Computed values

formula, functional, remark, result
Cl/1T-PtSe2 monolayer (single adatom), r2SCAN+rVV10, may depend on the cell and k-mesh, distance to the nearest Se atom (at the easiest hop's saddle) 2.80 Å; height above the clean surface's outermost atom (at the easiest hop's saddle) 2.00 Å; Bader charge (at the easiest hop's saddle) -0.45 e; magnitude of its Hirshfeld spin moment (at the easiest hop's saddle) 0.24 μB
Hf_1 on monolayer WSe2, r2SCAN+rVV10, "the adatom is metastable, as it's lower once it enters or rearranges the surface", distance to the nearest Se atom (at its lowest site) 2.67 Å; height above the clean surface's outermost atom (at its lowest site) 1.87 Å; Bader charge (at its lowest site) 0.78 e; magnitude of its Hirshfeld spin moment (at its lowest site) 1.03 μB